First-principles data

## SiH2Cl2 on unpassivated, bare Rh(111), coverage 1.01 per nm², reacted: split into SiCl2 (on Rh) and 2 × H (on Rh), 2 Si-H bonds opened
r²SCAN+rVV10 results
Σq_Bader over the original adsorbate atoms: 0.32 e
work function change upon adsorption: 0.04 eV

## SiHCl3 on Ru(0001) precovered with 0.25 ML O in hcp sites, (2×2) cell, coverage 0.99 per nm², reacted: split into SiCl2 (on O and Ru), H (on Ru) and Cl (on Ru), 1 Si-H and 1 Si-Cl bonds opened
r²SCAN+rVV10 results
Σq_Bader over the original adsorbate atoms: 0.31 e
work function change upon adsorption: 0.28 eV

## GeH4 on unpassivated, bare Mo(110), coverage 0.89 per nm², reacted: split into GeH (on Mo) and 3 × H (on Mo), 3 Ge-H bonds opened
r²SCAN+rVV10 results
Σq_Bader over the original adsorbate atoms: -1.87 e
work function change upon adsorption: -0.03 eV

## SiH3(NMe2) adsorbed on bare Ir(111), coverage 0.98 per nm², reacted: split into SiC2H6N (on Ir) and 3 × H (on Ir), 3 Si-H bonds opened
r²SCAN+rVV10 results
Σq_Bader over the original adsorbate atoms: 1.36 e
work function change upon adsorption: -1.32 eV

## XeF2 on unpassivated, bare Ti(0001), coverage 0.84 per nm², reacted: split into Xe (unbound) and 2 × F (on Ti), 2 Xe-F bonds opened
r²SCAN+rVV10 results
remark: the slab's magnetism is unchecked; the slab's magnetism is probably much exaggerated; some Bader basins are ill defined
Σq_Bader over the original adsorbate atoms: -1.64 e

## O3 on unpassivated, bare Ta(110), coverage 0.81 per nm², reacted: split into 3 × O (on Ta), 2 O-O bonds opened
r²SCAN+rVV10 results
Σq_Bader over the original adsorbate atoms: -3.77 e
work function change upon adsorption: -0.18 eV

## SiH2Cl2 on unpassivated, bare Ni(111), coverage 1.20 per nm², reacted: split into SiHCl (on Ni), H (on Ni) and Cl (on Ni), 1 Si-H and 1 Si-Cl bonds opened
r²SCAN+rVV10 results
Σq_Bader over the original adsorbate atoms: -0.33 e
work function change upon adsorption: -0.03 eV
absolute value of the Hirshfeld magnetic moment on the adsorbate: 0.03 Bohr magnetons

## SnCl4 on unpassivated, bare Cu(111), coverage 1.14 per nm², reacted: split into SnCl2 (on Cu) and 2 × Cl (on Cu), 2 Sn-Cl bonds opened
r²SCAN+rVV10 results
Σq_Bader over the original adsorbate atoms: -1.46 e
work function change upon adsorption: -0.05 eV